DFT results

formula, symmetry, functional, me* [m0]
AgNi2RuO6, "R3, No. 146", r²SCAN+U, 2.00